- Cu4Si2SeSTe4 [Cm, no. 8]: MS-B86bl (remark: doubtful: it includes the strain energy of another functional's geometry) E_form -0.1 eV atom⁻¹